{"compound": "tetragonal AgCu3", "space_group": "P4/nmm", "method": "r²SCAN", "elongation ratio of the Wulff shape": 1, "ECS flatness": 1.34, "area fraction of the dominant facet family in the Wulff shape [%]": 29, "surface energy weighted by Wulff facet area fractions [J/m2]": 1.28, "formation energy E_f of 5 nm NPs [eV per atom]": 0.191, "sphericity Ψ of the equilibrium particle shape": 0.93}
{"compound": "rhombohedral Fe6GeSb3", "space_group": "R3m", "method": "r²SCAN", "elongation ratio of the Wulff shape": 1, "ECS flatness": 1.32, "area fraction of the dominant facet family in the Wulff shape [%]": 55, "surface energy weighted by Wulff facet area fractions [J/m2]": 0.71, "formation energy E_f of 5 nm NPs [eV per atom]": 0.172, "sphericity Ψ of the equilibrium particle shape": 0.86}